Simulation summary

Q: What does PET-MAD-S 1.6 (machine-learned potential) give for intermetallic Mg<sub>3</sub>ZnAg<sub>2</sub> [P4/mmm]?
A: The shear modulus (Hill average) is 30.05 GPa, the Young's modulus (Hill average) is 77.60 GPa, the elastic constant C11 is 77.57 GPa, the elastic constant C12 is 54.10 GPa, the elastic constant C13 is 54.38 GPa and the elastic constant C33 is 76.92 GPa.

Q: What does PET-OMAD-S (machine-learned potential) give for intermetallic RhAl<sub>3</sub> [C2/c]?
A: The volume is 14.5 Å³/atom.

Q: What does DFT (LDA) give for calcium tin sulfide (Ca<sub>2</sub>SnS<sub>3</sub>) [P-3m1]?
A: The mean electron effective mass is 0.51 m_e.

Task: estimate the PBEsol+DMFT result for Ti2W5 [R-3m].
Answer: largest lasting moment of a d shell in the paramagnet 0.123 μB, largest instantaneous moment of a d shell 1.589 μB and mass enhancement of the quasiparticles 1.046

Task: estimate the DFT (LDA) result for ZrAuAl2 [P4/mmm] (remark: without LO-TO splitting).
Answer: highest zone-center phonon frequency 329 cm-1

Q: What does HSE06+D3(BJ) give for Sn2S2SeTe [P3m1] (-0.5% uniaxial strain along [1-100])?
A: The density of states within about 0.2 eV of the Fermi level is 0.127 states/eV per atom, the energy relative to the unstrained cell is 0.155 meV/atom and the uniaxial stress, positive in tension is -0.359 GPa.

Task: estimate the hybrid DFT (HSE06) result for titanium phosphide (TiP) [P-6m2].
Answer: volume 15.5 Å³/atom

Task: estimate the DFT (r2SCAN) result for intermetallic Ni<sub>5</sub>PdSn<sub>2</sub> [I4/mmm].
Answer: formation energy -0.16 eV/atom

Task: estimate the DFT-PBEsol result for calcium silver arsenide (CaAg<sub>2</sub>As<sub>2</sub>) [I4/mmm].
Answer: resistivity times mean free path, ρλ (along c) 11.97 10⁻¹⁶ Ω m²

Q: What does vdW-DF2 give for chromium iridium sulfide (CrIrS) [Cmcm]?
A: The volume is 18.3 Å³/atom.

Task: estimate the SevenNet-l3i5 (machine-learned potential) result for Ti2SiC [P4/mmm] (remark: without LO-TO splitting).
Answer: highest zone-center phonon frequency 527 cm-1

Task: estimate the DFT-PBEsol result for intermetallic ReCu<sub>4</sub>In [F-43m].
Answer: volume 13.1 Å³/atom